Within optPBE-vdW, MgCdHg3O5 [Cm] is found to have a calculated band gap of 0.00 eV.

Within DFT-HSE06, NiSn6Bi(110) surface [C2/m] (3.4 Å thin film) is found to have a calculated band gap of 0.00 eV.

MgO(11-20) surface [P63mc] (8.1 Å thin film) was studied in BLYP, where its calculated band gap equals 2.91 eV. Experiment gives bulk MgO (Fm-3m) a band gap of 7.8 eV (direct).

CoSn4 [Ccce] was studied in DFT-HSE06, where its calculated band gap equals 0.00 eV.